- NbVP (space group #62): r2SCAN magnitude of e²qQ/h at the V site 2.53 MHz, highest NQR transition frequency for V 0.526 MHz, electric field gradient V_zz at P 2.00 ×10²¹ V/m², P-site field-gradient asymmetry parameter 0.54
- NaBi2ScO6 (space group #146): r2SCAN bandgap (r2SCAN, SOC not included) 1.12 eV